Simulation summary

* antiperovskite AuORb3 in Pm-3m, Ag dopant on an Au site, 1-in-7 replacement: PET-OMat-S (machine-learned potential) ΔE_sub 0.76 eV
* magnesium vanadium gallium oxide (MgVGaO4) in Imma, Mn dopant on a vanadium site, 1-in-4 replacement: DFT-PBEsol ΔE_sub 1.72 eV
* ordered Ir3Sn0.5Ge0.5 in I-42m: DFT-PBEsol cell volume per atom 14.8 Å^3/atom
* magnesium hafnium platinum arsenide (MgHfPt2As2) in I-42d: DFT (r2SCAN) heat of formation -0.92 eV/atom